Q: What does Meep, on r2SCAN with the gap of HSE06 give for Ta$_3$O$_6$N (Cm)?
A: The wire grid's extinction ratio at 193 nm is 34.7 dB and the wire grid's transmittance at 193 nm is 25 %.

Task: estimate the DD-r2SCANH result for scandium aluminate (ScAlO$_3$) (R3m).
Answer: excess of the least direct gap over the band gap by DD-r2SCANH 0.43 eV